Calculated properties

Within a mean-field microkinetic model on rev-vdW-DF2 (worse than guessing on published processes), thermal ALD of ZrAl3 on Al-terminated D023-ZrAl3(110) from ZrBr4, then Al(N(CH3)2)3, then H2 (doses: 10 Pa for 2 s then 100 Pa for 10 s then 100 Pa for 10 s, with 5 s purges) (remark: this model missed its lab check; saturation is unsure, as dense layers rebuild the surface; self-limited growth, off the film's composition, with solid ZrC favoured) is found to have a net GPC (Al, 200 °C) of 0.32 atoms/nm² and a net GPC (Zr, 200 °C) of 0.20 atoms/nm². Within a mean-field microkinetic model on rev-vdW-DF2 (worse than guessing on published processes), thermal ALD of RuAl on Al/Ru-terminated RuAl(110) from Ru(EtCp)2, then Al(CH3)3 (doses: 10 Pa for 2 s then 100 Pa for 10 s, with 5 s purges) (remark: this model missed its lab check; the model has no sink for the precursor's carbon, so any that stays limits growth; no growth of RuAl, with solid C favoured; that may be false, as this functional puts deposition too far uphill) is found to have a net GPC (Al, 100 °C) of 0.00 atoms/nm², a net GPC (Ru, 100 °C) of 0.00 atoms/nm², a net GPC (Al, 200 °C) of 0.00 atoms/nm², a net GPC (Ru, 200 °C) of 0.00 atoms/nm², a net GPC (Al, 300 °C) of 0.00 atoms/nm² and a net GPC (Ru, 300 °C) of 0.00 atoms/nm².